DFT results

PBEsol gives Ru54Si36O10 in the amorphous state (melt-quenched) (remark: its elements have begun to separate, so it may depend on the cell's size; a learned potential made the glass) a shortest distance from O to the nearest O of 2.27 Å, a shortest distance from O to the nearest Si of 1.60 Å, a shortest distance from O to the nearest Ru of 2.00 Å, a shortest distance from Si to the nearest Si of 2.37 Å, a shortest distance from Si to the nearest Ru of 2.22 Å and a shortest distance from Ru to the nearest Ru of 2.27 Å.
PBEsol predicts that W72N18O10 in the amorphous state (melt-quenched) (remark: a learned potential made the glass) has a shortest distance from O to the nearest O of 2.33 Å, a shortest distance from O to the nearest N of 2.37 Å, a shortest distance from O to the nearest W of 1.88 Å, a shortest distance from N to the nearest N of 2.38 Å, a shortest distance from N to the nearest W of 1.87 Å and a shortest distance from W to the nearest W of 2.42 Å.